crystal	system	theory	remark	binding energy offset of the gallium 2p3/2 photoemission peak from the substrate's own peak [eV]	Ga 2p3/2 initial-state shift vs. the substrate line [eV]	Ga 2p3/2 core-level shift from the substrate line (final-state part only) [eV]
clean GaN(10-10)	surface Ga atom (bonded to 3 N, and to C of the adsorbate; 0.1 Å above the adsorbate-free surface's top heavy atom; one of 2 alike) beside reacted AlEt3 (split into C2H5Al (on Ga and N) and 2 × C2H5 (on Ga)), surface coverage 1.01 nm⁻²	r²SCAN ΔSCF on r²SCAN+rVV10 geometries	its lab check passed, but had no case like this; other products may be lower	-0.02	-0.06	0.04
bare (010)-oriented β-Ga2O3 surface	surface Ga atom (bonded to 3 O, and to N of the adsorbate; level with the adsorbate-free surface's top heavy atom) beside reacted SiH3(NiPr2) (split into C6H16NSi (on Ga and O) and H (on Ga)), surface coverage 0.73 nm⁻²	r²SCAN ΔSCF on r²SCAN+rVV10 geometries	its lab check passed, but had no case like this; the surface is metastable, as it has a lower form; other products may be lower	0.57	0.80	-0.23